crystal; case; theory; remark; result
gaseous MoCl5(hmds); name: (bis(trimethylsilyl)amido)pentachloromolybdenum; B2GP-PLYP-D3(BJ)//ωB97X-D3(BJ); "not checked against measurements; the ion is at best metastable"; adiabatic IE with rearrangement upon ionization 8.21 eV
gaseous Sn(allyl)Cl3; name: (allyl)trichlorotin; PBE0-D3(BJ)//ωB97X-D3(BJ); not checked against measurements; first adiabatic ionization energy 8.91 eV
gaseous Mg(dmap); name: (1-dimethylamino-2-propoxo)magnesium; ωB97M-V//ωB97X-D3(BJ); not checked against measurements; first adiabatic ionization energy 5.73 eV